Simulation summary

We ran vdW-DF-C09 on the (11-20) face of hexagonal IrV2C in P63/mmc, #194 (7.1 Å slab) and found that its work function Φ is 4.0 eV.
When the (1 0 0) face of orthorhombic Pt2MgCa2 in Immm, #71 (6.4 Å slab) is calculated with DFT (r2SCAN), the work function Φ is 3.5 eV.
We ran DFT-PBEsol on the (10-10) face of trigonal Mo2TaN3 in P-31m, #162 (12.9 Å slab) and found that its work function Φ is 3.9 eV.
When the (1 0 0) face of tetragonal In3TiZr4 in I4/mmm, #139 (10.8 Å slab) is calculated with hybrid DFT (HSE06), the work function Φ is 3.8 eV.
We ran DFT-PBEsol on a (100) film of Pd8Ag (about 8 Å thick ({110} on the underlying cubic axes), with Co for the outermost Pd) and found that its work function Φ is 4.3 eV.
When the (001) surface of Cu2Al in Cmcm (8.5 Å film) is calculated with DFT (LDA), the work function Φ is 4.9 eV.
When the (0 1 0) face of orthorhombic CuV3 in Cmmm, #65 (9.7 Å slab) is calculated with r2SCAN+D3(BJ), the work function Φ is 4.5 eV.
We ran r2SCAN+D3(BJ)-ATM on the (10-11) surface of Mg2Hf2Pt3 in R-3m (3.9 Å film) and found that its work function Φ is 3.2 eV.
When the (1 0 0) face of monoclinic Al6Ni3PtCo2 in P2/m, #10 (18.3 Å slab) is calculated with DFT-PBEsol, the work function Φ is 4.8 eV.
When the (110) surface of CoPt5 in P4/mmm (7.7 Å film) is calculated with DFT-PBEsol, the work function Φ is 5.6 eV.
When the (1 0 0) face of tetragonal In2PtSc in I4/mmm, #139 (6.7 Å slab) is calculated with r2SCAN+SOC, the work function Φ is 4.1 eV.
When the (1 0 1) face of tetragonal Ru3Ti2Sc in P4/mmm, #123 (11.7 Å slab) is calculated with DFT-PBEsol, the work function Φ is 3.7 eV.
When the (0 1 0) face of orthorhombic PdRu6Nb5 in Immm, #71 (10.1 Å slab) is calculated with DFT (r2SCAN), the work function Φ is 4.1 eV.
When the (0001) face of hexagonal Co3Ti4 in P63/m, #176 (10.5 Å slab) is calculated with DFT (r2SCAN), the work function Φ is 4.0 eV.
We ran HSEsol on the (1 1 0) face of tetragonal CuAgScY in P4mm, #99 (7.2 Å slab) and found that its work function Φ is 3.3 eV.
When the (1 0 0) face of tetragonal Al4Nb2La in I4/mmm, #139 (3.5 Å slab) is calculated with DFT-PBEsol, the work function Φ is 4.4 eV.
When the (0 1 0) face of monoclinic AuCa2Ge2 in C2/m, #12 (8.9 Å slab) is calculated with r2SCAN+SOC, the work function Φ is 3.4 eV.
We ran HLE17 on a (100) surface slab of NiPt2Fe (approximately 9 Å thick, with Ru on the outermost Fe sites) (remark: doubtful) and found that its work function Φ is 5.6 eV.
We ran rVV10 on a sheet of LuHCl in R-3m (1 layer) and found that its work function Φ is 3.3 eV.
We ran DFT (LDA) on the (10-10) surface of PdNiIn3 in P-3m1 (3.8 Å film) and found that its work function Φ is 4.2 eV.
When the (0 1 0) face of orthorhombic AlAu2 in Cmc21, #36 (13.3 Å slab) is calculated with hybrid DFT (HSE06), the work function Φ is 4.7 eV.
When the (100) surface of BaInSb in Pnma (8.2 Å film) is calculated with DFT-PBEsol, the work function Φ is 3.4 eV.
We ran r2SCAN+D3(BJ)-ATM on the (1 1 0) face of monoclinic Sc7Y3 in C2/m, #12 (9.0 Å slab) and found that its work function Φ is 3.0 eV.
We ran DFT (LDA) on a (101) surface slab of TiHfSi (film thickness ~10 Å, plane indexed on the ordered lattice, Ta replacing the outermost Ti atoms) and found that its work function Φ is 3.1 eV.
We ran DFT-PBEsol on the (0 0 1) face of orthorhombic LaSr2F8 in Immm, #71 (18.2 Å slab) and found that its work function Φ is 6.3 eV.
We ran N12 on the (010) surface of La2GaAl5 in Amm2 (9.9 Å film) and found that its work function Φ is 3.2 eV.
We ran rVV10 on a two-dimensional crystal of monoclinic NiPd3Se8 in C2/m, #12 (2L) and found that its work function Φ is 5.2 eV.
We ran DFT-PBEsol on the (100) surface of InGa3N4 in I-42m (6.9 Å film) (remark: doubtful: the cell isn't fully relaxed) and found that its work function Φ is 4.7 eV.
We ran DFT-PBEsol on N_S (site 8 of 9) in a sheet of Mo3W2S9Se (11.1% N-doped) (remark: doubtful) and found that its work function Φ is 5.7 eV.
When a two-dimensional crystal of monoclinic MoTiSe4 in C2/m, #12 (1L) is calculated with HSE06+D3(BJ), the work function Φ is 5.9 eV.
When the (0 0 1) face of tetragonal Rh2Ru in I4/mmm, #139 (11.3 Å slab) is calculated with MS-PBEl, the work function Φ is 4.7 eV.
We ran DFT (r2SCAN) on the (0001) face of hexagonal Zn3Ag3Mg in P63/m, #176 (9.0 Å slab) and found that its work function Φ is 4.5 eV.